Calculated properties

CsRbPtH2 (space group No. 160) / r2SCAN / lowest optical-branch frequency at the BZ center (negative for an imaginary mode) 51.36 cm-1 / average electronic part of the relative permittivity 3.172 / long-wavelength index of refraction (isotropic average) 1.781 / Δn (ne − no) -0.089
ordered Mg0.25Cd0.75O (space group No. 215), uniaxial [110] strain of -0.75% / HSE06 / lowest optical-branch frequency at the BZ center (negative for an imaginary mode) 86.03 cm-1
Fe3Ge (space group No. 221) / SevenNet-0 (machine-learned potential) / lowest optical-branch frequency at the BZ center (negative for an imaginary mode) 67.19 cm-1
Co2Si (space group No. 225), +1% equibiaxial strain in (001) / PBEsol / lowest optical-branch frequency at the BZ center (negative for an imaginary mode) 236.7 cm-1